Computed values

r²SCAN predicts that a neutral S-on-Te antisite (site 1 of 2) in Zn4SSeTe2 [R3m] (32-atom cell, from the pure elements) has a formation energy of -0.8 eV.
HSE gives a neutral Ta interstitial in YTaGe [I4/mmm] (30-atom cell, from the pure elements) (remark: doubtful: it includes the strain energy of another functional's geometry) a formation energy of 4.6 eV.
MACE-MPA-0 (machine-learned potential) predicts that a neutral Pd antisite on the Ru site in cubic V6RuPd [No. 200] (32-atom cell, chemical potentials of the pure elements) has a formation energy of 0.7 eV.
HSE predicts that a neutral Mo antisite on the Nb site (site 1 of 2) in tetragonal TaNb2MoCo12 [No. 107] (32-atom cell, chemical potentials of the pure elements) (remark: doubtful: it includes the strain energy of another functional's geometry) has a formation energy of 1.4 eV.
r²SCAN gives a neutral S antisite on the Ag site in orthorhombic RbAgZnS2 [No. 67] (40-atom cell, chemical potentials of the pure elements) a formation energy of 1.2 eV.
r²SCAN predicts that the neutral C vacancy in monoclinic Si4C [No. 5] (40-atom host supercell, Si-rich regime) has a formation energy of 2.7 eV.
r²SCAN gives neutral He in an interstitial position in tetragonal Ta3Nb2Au [No. 123] (24-atom cell, chemical potentials of the pure elements) a formation energy of 3.2 eV.
LDA predicts that the neutral Fr vacancy in tetragonal FrTl2Cl3 [No. 139] (30-atom cell, chemical potentials of the pure elements) (remark: doubtful: it includes the strain energy of another functional's geometry) has a formation energy of 4.8 eV.
PET-OMat-S (machine-learned potential) gives the neutral Si vacancy (12-fold site) in monoclinic TiCo6Si5 [No. 10] (48-atom cell, chemical potentials of the pure elements) a formation energy of 0.7 eV.
LDA predicts that a neutral Sr antisite on the Mg site in tetragonal SrMg2In9 [No. 123] (24-atom cell, chemical potentials of the pure elements) (remark: doubtful: it includes the strain energy of another functional's geometry) has a formation energy of -1.3 eV.
HSE predicts that a neutral O vacancy (site 2 of 3) in LaFe3B4O12 [R32] (40-atom cell, from the pure elements) (remark: not the ground state; doubtful: it includes the strain energy of another functional's geometry) has a formation energy of 4.6 eV.
vdW-DF-C09 gives a neutral Ge antisite on the Sn site in orthorhombic HfSn2GeO8 [No. 71] (24-atom cell, chemical potentials of the pure elements) (remark: doubtful: it includes the strain energy of another functional's geometry) a formation energy of 0.1 eV.